First-principles data

Task: estimate the r2SCAN+rVV10 result for C15H9F9Sn [P-1].
Answer: formation energy per atom -0.52 eV atom⁻¹

Task: estimate the r2SCAN meta-GGA result for Nb2Au [I4/mmm].
Answer: D(EF) with spin-orbit interaction 0.58 per eV per atom